Calculated properties

DFT-PBE run on TaAs [I41md], (100) surface, 3.4 Å film finished: ionization potential = 4.9 eV
DFT-PBEsol run on (1 0 0) ordered PbS0.4Se0.6 surface [I4/mmm, tetragonal], 8.5 Å film finished: ionization potential = 4.6 eV
DFT-PBE run on (0 0 1) Al12 Ta1 surface [Im-3, cubic], 3.8 Å film finished: E_vac − E_F = 4.2 eV
DFT-PBEsol run on (11-20) Al1 B1 N2 surface [P3m1, trigonal], 7.1 Å film finished: electron affinity (EA) = 2.6 eV
HSE06@PBE run on Se1 Te1 W1 [P-3m1, trigonal] finished: calculated widest gap in the density of states around E_F = 1.094 eV, calculated E_LUMO − E_HOMO = 1.094 eV
DFT-HSE06 run on HfZrO4 [Pc] finished: calculated bandgap = 5.6 eV
DFT-PBE run on ordered Sn0.25Si0.25Ge0.5 [Pm, monoclinic] finished: lattice constant a = 7.240 Å, length of lattice vector b = 4.170 Å, c = 10.23 Å
PBE+D3 run on ordered Sb2Se1.5Te1.5, Bi_{Te} center (site 2 of 3) in a sheet, 16.7% Bi (remark: doubtful) finished: E_vac − E_F = 4.8 eV
DFT-PBE run on C40 niobium disilicide [P6422, hexagonal] finished: lattice constant a = 4.812 Å, c = 6.611 Å, mass density = 5.601 g/cm³, average nearest-neighbor distance ⟨d_NN⟩ = 2.589 Å, separation of the closest pair of atoms = 2.573 Å [measured: a = 4.8, c = 6.59 Å (C40), density = 5.65 g/cm³ (CrSi2 type, from lattice parameters)]
MACE-MPA-0 (machine-learned potential) run on Ca1 Cd1 Mg3 O5 [Imm2, orthorhombic] finished: heat of formation = -2.5 eV atom⁻¹
PET-MAD-S 1.6 (machine-learned potential) run on Ga2NAs [R3m], (11-20) surface, 5.5 Å film finished: E_surf = 0.5 J/m²
r2SCAN+rVV10+SOC run on (1 0 0) Ge2 Hf1 Pt1 surface [Pmn21, orthorhombic], 7.6 Å film (remark: doubtful: it includes the strain energy of another functional's geometry) finished: E_surf = 1.7 J/m²
LAK run on SnPt2S2TeSe3, sheet finished: mixing energy relative to isostructural SnPt2S2Se4 and SnPt2S2Te4 sheets = 5.884 meV atom⁻¹
DFT-PBEsol run on (10-10) NiAs-type chromium(II) telluride surface [P63/mmc, hexagonal], 7.0 Å film finished: density of states within about 0.2 eV of the Fermi energy = 0.570 states/eV per atom, spin polarisation near the Fermi level = 17.32 %, largest local magnetic moment (spin contribution) = 3.186 Bohr magnetons
DFT-PBEsol run on wurtzite cadmium(II) selenide, neutral V_{Cd} center, 36-atom cell, Se-rich finished: defect formation enthalpy ΔH_f = 2.2 eV
r2SCAN+SOC run on Au1 In1 Sn1 [R-3m, rhombohedral] finished: density of states within about 0.2 eV of the Fermi energy = 0.333 states/eV per atom
HSE06@PBE run on gamma-nitrate of potash, Na_{K} center, 1 in 7 finished: calculated widest gap in the density of states around E_F = 5.093 eV, calculated E_LUMO − E_HOMO = 5.093 eV
PBE+D3(BJ) run on Bi1 Sb1 Se1 Te2 [R3m, rhombohedral], nanosheet, 3 layers (remark: doubtful) finished: ionization potential = 4.8 eV
DFT (LDA) run on galena (PbS) [Fm-3m], (001) surface, 11.8 Å film finished: electron affinity (EA) = 3.5 eV [measured: PbS (Fm-3m): electron affinity = 4.6 eV (300 K)]
DFT-PBE run on B4 N1 P3 [Pmm2, orthorhombic], neutral Li_{i} center, 32-atom cell finished: maximum displacement of a host atom from its unrelaxed position = 0.107 Å
DFT-r2SCAN run on C3 Hf1 Nb1 Ta1 [I4mm, tetragonal], B_{C} center (next to 4 Hf, 1 Nb and 1 Ta), 16.7% B finished: density of states within about 0.4 eV of the Fermi energy = 0.295 states/eV per atom
HSE06@PBE run on Sb2Se2Te [R3m], sheet, 3 layers finished: calculated bandgap = 0.3 eV
DFT-PBE run on (1 0 0) Al1 Ge1 Y1 surface [Cmcm, orthorhombic], 4.1 Å film finished: average nearest-neighbor distance ⟨d_NN⟩ = 2.734 Å, slab thickness d between the centres of the outermost atoms = 1.999 Å, separation of the closest pair of atoms = 2.645 Å
PET-OMat-S (machine-learned potential) run on B2 W0.5Mo0.5 finished: volume per atom = 16 A^3/atom